DFT results

Within r2SCAN+rVV10, the etch step *AlBr2 + *Br → AlBr3(g) (the Al is an adatom, and takes Br from the terrace) on RuAl(110) with 1.0 Br per square nanometre adsorbed on its terrace (surface unit cell of 1.00 nm²) (remark: not checked against measurements; r2SCAN+rVV10's magnetism here may be an artefact; the initial surface has a lower form) is found to have a ΔE to the separated products of 3.14 eV and an energy of reaction forming the adsorbed product, lowest-energy structure found of -0.03 eV.